formula	space group	system	theory	strain perpendicular to the (0001) plane [%]
MgNi2O3	P-3m1	-3% biaxial strain in the (0001) plane	GGA-PBEsol	2.917
HfMoSe3Te	P3m1	+1% biaxial strain in the (0001) plane	rev-vdW-DF2	-0.510
trigonal MgZn2O3	No. 156	ε_biax = -0.75% in the (0001) plane	r²SCAN	0.764
rhombohedral Mg2Zn3S4Se	No. 160	ε_biax = +4.5% in the (0001) plane	GGA-PBEsol	-3.511
C14 YOs2	No. 194	ε_biax = -1.5% in the (0001) plane	r²SCAN	1.560
trigonal Ge2Ga2Te5	No. 164	ε_biax = -1.5% in the (0001) plane	rev-vdW-DF2	1.538
Ni2CuSn	P3m1	-1.5% biaxial strain in the (0001) plane	GGA-PBE	1.132
trigonal ordered In0.5Al0.5N	No. 156	ε_biax = +2% in the (0001) plane	GGA-PBE	-1.098